First-principles data

DFT-r2SCAN gives LaScGa6 [P4/mmm] a ρλ along the worst axis of 12.0 ×10⁻¹⁶ Ω m².

DFT-r2SCAN predicts that β-TiFeH [Pmma] has a N_3d(EF) of Ti in states/(eV·Ti atom) of 0.53, a N_3d(EF) of Fe in states/(eV·Fe atom) of 0.48 and a N_1s(EF) of H in states/(eV·H atom) of 0.021.

DFT-r2SCAN predicts that ZnAl [R-3m] has a N_3d(EF) of Zn in states/(eV·Zn atom) of 0.011 and a N_3p(EF) of Al in states/(eV·Al atom) of 0.23.

r2SCAN shifted to the HSE06 gap + spin-orbit coupling gives Cs2TlGaF6 [Fm-3m] an E_onset (direct absorption, α = 10/μm) of 6.13 eV, a coefficient of direct absorption for 589 nm light of 0.00 per μm and an ideal solar cell efficiency for a 0.5 μm thick absorber with direct absorption only of 0.0 %.

DFT-r2SCAN predicts that iron monostannide [Pmma] has an electronic density of states at the Fermi level N(EF) of 0.49 per eV per atom.

r2SCAN shifted to the HSE06 gap gives RbC2O2 [C2/m] a refractive index at 43° from [001] at a wavelength of 589 nm of 1.45, a n (λ = 589 nm, E at 40° to a) of 1.89 and a RI at 589 nm (along b) of 1.90.

DFT-r2SCAN predicts that MnGe4Se5 [I4] has a net magnetization of 0.00 Bohr magnetons per atom.

DFT-r2SCAN gives Y2IrPt3Al4 [P-4m2] a bandwidth of hyperbolic dispersion of 0.00 eV and a mean imaginary part of the interband dielectric function from 800 to 2500 nm of 34.

DFT-HSE06 predicts that GaCr2Ti2S8 [Imm2] has a calculated Eg of 0.62 eV.

DFT-r2SCAN predicts that the 99Ru Mössbauer spectrum of MgRuPtAl [F-43m] has a ruthenium isomer shift referenced to metallic ruthenium of -0.58 mm/s and an e²qQ for Ru of 0.00 mm/s.

DFT-r2SCAN gives MnRh6Sn [P4/mmm] an electronic density of states at the Fermi level N(EF) of 0.85 per eV per atom.

DFT-r2SCAN predicts that barium cuprate [P4/mmm] has a V/N of 15.1 Å^3/atom.

DFT-r2SCAN gives Ca2PdZn7 [P-4m2] an interband contribution to ε2 at 0.5 eV of 133, an interband contribution to ε2 at 0.75 eV of 59, an interband contribution to ε2 at 1 eV of 35, an interband contribution to ε2 at 1.25 eV of 26, an interband contribution to ε2 at 1.5 eV of 21 and an interband contribution to ε2 at 2 eV of 7.9.

DFT-r2SCAN predicts that SrMg6In6 [Immm] has an interband contribution to ε2 at 3 eV of 9.7 and an interband contribution to ε2 at 5 eV of 1.7.

r2SCAN+U predicts that Cs2NaCrO4 [P2_1] has a magnetic moment on the chromium atom of 0.77 μ_B.

DFT-r2SCAN predicts that YScAu2 [P4/mmm] has an electronic density of states at the Fermi level N(EF) of 0.60 per eV per atom.